Calculated properties

monoclinic Mg3V2Si4O14 [C2/c] by r2SCAN+U => mean atomic volume 11.2 Å^3/atom
monoclinic La3Y7 [C2/m] by r²SCAN => fractional change in magnetic moment per fractional change in volume 6.86, bulk modulus 32.1 GPa
Y2RuPd [P4/mmm] by r²SCAN => mean atoms-in-molecules (AIM) charge on Y 1.57 e, mean atoms-in-molecules (AIM) charge on Ru -1.71 e, mean atoms-in-molecules (AIM) charge on Pd -1.43 e
triclinic C6H20N4Si [P-1] by r2SCAN+rVV10 => effective mass of holes at 4° to the b-axis 1.7 m0, effective mass of holes at an angle of 17° to [101] 3.4 m0, effective mass of holes at an angle of 21° to [10−1] 32 m0
hexagonal Sc2BiAs [P63/mmc] by r²SCAN => interband imaginary permittivity ε″ at 3 eV 15, interband imaginary permittivity ε″ at 5 eV 8.5
EuCd(OH)2Cl2 [P3m1] by r²SCAN => g(E_F) 0.31 per eV per atom
monoclinic K2PaU2Se6 [C2/m] by r2SCAN+rVV10 shifted to the HSE06 gap => calculated E_onset − E_g 0.00 eV, photon energy hν at the 10 per micron onset of direct absorption 1.10 eV, absorption coefficient at 589 nm from direct transitions 8.3 per μm, ideal solar cell efficiency for a 0.5 μm thick absorber with direct absorption only 30.8 %
Sr2ScWO6 [P21/c] by r2SCAN+U shifted to the HSE06 gap => calculated E_onset − E_g 0.42 eV, photon energy hν at the 10 per micron onset of direct absorption 1.64 eV, ideal solar cell efficiency for a 0.5 μm thick absorber with direct absorption only 18.9 %